slab of Ge(110) whose top-layer atoms are each capped with one H, etch step (*Ge)(*GeH)2Ge(OCH3) + HF(g) → (*Ge)(*GeH)GeF(OCH3) + *GeH2 (HF breaking the Ge-Ge chain bond), 1.36 nm² cell / transition-state theory on rev-vdW-DF2//r2SCAN+rVV10 (remark: r2SCAN+rVV10 missed its lab check on barriers) / base-10 logarithm of the reaction rate in s⁻¹ per unoccupied site, starting from the gaseous reactant at 1 Torr and 25 °C: -21.6 / base-10 logarithm of the reaction rate in s⁻¹ per unoccupied site, starting from the gaseous reactant at 1 Torr and 250 °C: -11.1 / base-10 logarithm of the reaction rate in s⁻¹ per unoccupied site, starting from the gaseous reactant at 1 Torr and 600 °C: -5.4 / decadic logarithm of the barrier-crossing rate constant in s⁻¹ from the adsorbed state at 25 °C: -18.9 / decadic logarithm of the barrier-crossing rate constant in s⁻¹ from the adsorbed state at 250 °C: -5.4 / decadic logarithm of the barrier-crossing rate constant in s⁻¹ from the adsorbed state at 600 °C: 1.9
α-cristobalite SiO2(101) surface with 4.9 single silanol groups/nm², reaction O-SiH3* + MeOH → O-SiH2(OMe)* + H2 (co-reactant's ligand exchange; following O-H* + SiH3(NiPr2) → O-SiH3* + HNiPr2; the grafted Si is bonded to one O of the surface), 1.63 nm² cell / transition-state theory on r2SCAN+rVV10 (remark: this method missed its lab check on barriers; a higher saddle may lie on the way) / base-10 logarithm of the forward reaction rate (s⁻¹ per vacant site) for the gaseous reactant at 1 Torr and 100 °C: -6.9 / base-10 logarithm of the forward reaction rate (s⁻¹ per vacant site) for the gaseous reactant at 1 Torr and 200 °C: -5.5 / base-10 logarithm of the forward reaction rate (s⁻¹ per vacant site) for the gaseous reactant at 1 Torr and 300 °C: -4.7 / base-10 logarithm of the forward reaction rate (s⁻¹ per vacant site) for the gaseous reactant at 1 Torr and 400 °C: -4.0 / decadic logarithm of the unimolecular rate constant (s⁻¹) for reaction of the adsorbed complex at 100 °C: -6.0 / decadic logarithm of the unimolecular rate constant (s⁻¹) for reaction of the adsorbed complex at 200 °C: -2.6